Calculated properties

compound	symmetry	case	theory	remark	result
Ag3AsSe4	Pmn2_1	gap: HSE06, wavelength: 589, thickness: 500	r2SCAN with independent particles and HSE06's gap, at long wavelengths	-	zero-frequency IPA refractive index n(0) 3.09; static birefringence Δn (IPA) 0.077
Lu2CoGa3	P-3m1	(01-11)-oriented surface	RPBE	on (01−11), C next to Co and Lu, O to Lu	activation barrier E_a for CO2(ads) dissociation calculated with the RPBE functional 0.60 eV